Computed values

We ran a search for surface states (r2SCAN+rVV10) on MgBe$_{2}$Se$_{3}$ (Imm2) (remark: may differ on a face or cut of like energy) and found that its theoretical energy range of the band gap covered by surface states is 0.11 eV, its theoretical band gap narrowing due to occupied surface states is 0.00 eV and its theoretical band gap narrowing due to unoccupied surface states is 0.11 eV.
When Ce2Ho3Pa3O16 (P-4m2) is calculated with DFT-HSE06, the cell volume per atom is 12.8 Å³ per atom.
We ran r2SCAN+rVV10 on Ag$_{2}$MgSnS$_{4}$ (I$\bar{4}$) and found that its E$_{form}$ is -0.65 eV/atom.
We ran DFT-r2SCAN on Rh$_{4}$IrCd$_{2}$SiB$_{2}$ (P4/mbm) and found that its total magnetic moment per atom is 0.00 μB/atom.